First-principles data

crystal & system & theory & remark & result \\
\hline
gas-phase reaction MoOF4 + Si(OH)(NH2)3 → MoO(OSi(NH2)3)F3 + HF & second reactant: a molecular model of a silanol on nitride; surface modeled: silicon nitride & CCSD(T)//ωB97X-D3(BJ) (ωB97X-V for some structures) & not checked against measurements; the new group bends back onto the metal, which a surface may not allow & reaction enthalpy at 298 K -55.4 kJ/mol \\
gas-phase reaction Sc(Me-amd)Cp2 → Sc(CH3NC(CH2)NCH3)Cp + CpH & Me-amd: N,N'-dimethylacetamidinate & r2SCAN-D4//PBE0-D3(BJ) & not checked against measurements & reaction enthalpy at 298 K 298.0 kJ/mol \\
gas-phase reaction Sc(Me-amd)3 → Sc(Me-amd)2 + Me-amd & Me-amd: N,N'-dimethylacetamidinate & r2SCAN-D4//PBE0-D3(BJ) & not checked against measurements & reaction enthalpy at 298 K 430.5 kJ/mol \\
the gas-phase reaction Ru(EtCp)(dmpd) + Si(OH)(NH2)3 → Ru(OSi(NH2)3)(EtCp) + Hdmpd & second reactant: a molecular model of a silanol on nitride; surface modeled: silicon nitride; Hdmpd: 2,4-dimethyl-1,3-pentadiene, dmpd: 2,4-dimethylpentadienyl & PW6B95-D3(BJ)//ωB97X-D3(BJ) & not checked against measurements; the new group bends back onto the metal, which a surface may not allow & reaction enthalpy at 298 K 112.0 kJ/mol \\
the gas-phase ligand exchange Rh(C2H4)2Cp + Al(CH3)3 → Rh(C2H4)2(CH3) + Al(CH3)2Cp & - & PW6B95-D3(BJ)//ωB97X-D3(BJ) & not checked against measurements & reaction enthalpy at 298 K 116.9 kJ/mol \\
the gas-phase reaction SiH(NMe2)3 + H2O → SiH(NMe2)2(OH) + HNMe2 & - & ωB97M-V//PBE0-D3(BJ) & not checked against measurements & reaction enthalpy at 298 K -40.3 kJ/mol; Gibbs energy of reaction at 298 K and 1 bar -50 kJ/mol; Gibbs energy of reaction at 500 K and 1 bar -57 kJ/mol; Gibbs energy of reaction at 700 K and 1 bar -65 kJ/mol \\
gas-phase reaction BHBr2 → BHBr + Br & - & rev-vdW-DF2//PBE0-D3(BJ) & not checked against measurements & reaction enthalpy at 298 K 424.6 kJ/mol \\
gas-phase reaction SiI3OCH(CH3)2 → CH3CHCH2 + SiI3OH & - & ωB97M-V//PBE0-D3(BJ) & not checked against measurements & reaction enthalpy at 298 K 73.0 kJ/mol \\
gas-phase reaction GeMe3(iPr) → GeHMe3 + propene & - & ωB97M-V//PBE0-D3(BJ) & not checked against measurements & reaction enthalpy at 298 K 103.9 kJ/mol; Gibbs energy of reaction at 298 K and 1 bar 55 kJ/mol; Gibbs energy of reaction at 500 K and 1 bar 21 kJ/mol; Gibbs energy of reaction at 700 K and 1 bar -13 kJ/mol \\
gas-phase abstraction from SiHCl3 by atomic chlorine to form SiCl3 and HCl & - & PW6B95-D3(BJ)//ωB97X-D3(BJ) & - & reaction enthalpy at 298 K -52.7 kJ/mol \\
gas-phase reaction BH2(OiPr) → BH2(OH) + propene & - & ωB97M-V//PBE0-D3(BJ) & not checked against measurements & reaction enthalpy at 298 K 69.3 kJ/mol; Gibbs energy of reaction at 298 K and 1 bar 19 kJ/mol; Gibbs energy of reaction at 500 K and 1 bar -16 kJ/mol; Gibbs energy of reaction at 700 K and 1 bar -51 kJ/mol \\
gas-phase reaction HfCl3(NMe2) → HfHCl3 + MeN=CH2 & - & ωB97M(2)//PBE0-D3(BJ) & not checked against measurements & reaction enthalpy at 298 K 234.5 kJ/mol \\
gas-phase reaction Al(CH3)2F → Al(CH3)F + CH3 & - & RPBE//PBE0-D3(BJ) & not checked against measurements & reaction enthalpy at 298 K 308.2 kJ/mol \\
gas-phase reaction Ga(OEt) → GaH + MeCHO & - & PBE0-D3(BJ) & not checked against measurements & reaction enthalpy at 298 K 197.7 kJ/mol; reaction entropy at 298 K and 1 bar 139 J/(mol K) \\
gas-phase reaction Al(CH3CH(CH3)O)(CH3)2 + cyclo[NHSiH2NHSiH2] → Al(NHSiH2NHSiH2OCH(CH3)2)(CH3)2 & second reactant: a molecular model of a silazane ring of two Si; surface modeled: silicon nitride & ωB97M-V//ωB97X-D3(BJ) & not checked against measurements; the new group bends back onto the metal, which a surface may not allow; a structure keeps a stray imaginary mode; the bond is only partly broken in the product & reaction enthalpy at 298 K -172.7 kJ/mol; Gibbs energy of reaction at 100 °C and 1 bar -97.3 kJ/mol; Gibbs energy of reaction at 200 °C and 1 bar -77.6 kJ/mol; Gibbs energy of reaction at 300 °C and 1 bar -58.1 kJ/mol; Gibbs energy of reaction at 400 °C and 1 bar -38.9 kJ/mol \\
gas-phase reaction SiCl3(CH2CH2CH3) + SiH3OH → SiCl2(OSiH3)(CH2CH2CH3) + HCl & second reactant: a molecular model of a lone silanol, in its smallest model; surface modeled: silica & CCSD(T)//ωB97X-D3(BJ) & not checked against measurements & reaction enthalpy at 298 K -38.5 kJ/mol \\
the gas-phase reaction AlH(CH3)Br → AlHBr + CH3 & - & RPBE//PBE0-D3(BJ) & not checked against measurements & reaction enthalpy at 298 K 304.6 kJ/mol \\
gas-phase ligand-transfer reaction leading from MoCl4 + Al(N(CH3)2)3 to Mo(N(CH3)2)Cl3 + Al(N(CH3)2)2Cl & - & r2SCAN-D4//ωB97X-D3(BJ) & not checked against measurements & reaction enthalpy at 298 K -69.4 kJ/mol \\
gas-phase reaction Si(CH3)2(N(CH3)2)2 + Si(OH)(NH2)3 → Si(CH3)2(N(CH3)2)(OSi(NH2)3) + HN(CH3)2 & second reactant: a molecular model of a silanol on nitride; surface modeled: silicon nitride & r2SCAN-D4//ωB97X-D3(BJ) & not checked against measurements & reaction enthalpy at 298 K -70.2 kJ/mol \\
gas-phase reaction RuO4 → RuO3 + O & - & rev-vdW-DF2//PBE0-D3(BJ) & not checked against measurements & reaction enthalpy at 298 K 485.2 kJ/mol \\
gas-phase reaction Si(CH3)3(NHSi(CH3)3) + Si(OH)(OSiH3)3 → Si(CH3)3(OSi(OSiH3)3) + Si(CH3)3(NH2) & second reactant: a molecular model of a lone silanol; surface modeled: silica & PW6B95-D3(BJ)//ωB97X-D3(BJ) & not checked against measurements & reaction enthalpy at 298 K -62.3 kJ/mol \\
the gas-phase reaction Al(CH3CH(CH3)O)(C2H5)2 → Al(C2H5)2 + CH3CH(CH3)O & - & PBE0-D3(BJ) & not checked against measurements & reaction enthalpy at 298 K 461.5 kJ/mol; reaction entropy at 298 K and 1 bar 185 J/(mol K) \\
the gas-phase reaction SiCl3(CH2CH2CH3) + Si(OH)(OSiH3)3 → Si(OSiH3)3(OSiCl2(CH2CH2CH3)) + HCl & second reactant: a molecular model of a lone silanol; surface modeled: silica & PBE0-D3(BJ)//ωB97X-D3(BJ) & not checked against measurements & reaction enthalpy at 298 K -39.9 kJ/mol \\
gas-phase reaction Zr(NiPr2)4 → ZrH(NiPr2)3 + iPrN=CMe2 & - & ωB97M-V//PBE0-D3(BJ) & not checked against measurements & reaction enthalpy at 298 K 136.9 kJ/mol; Gibbs energy of reaction at 298 K and 1 bar 68 kJ/mol; Gibbs energy of reaction at 500 K and 1 bar 21 kJ/mol; Gibbs energy of reaction at 700 K and 1 bar -24 kJ/mol \\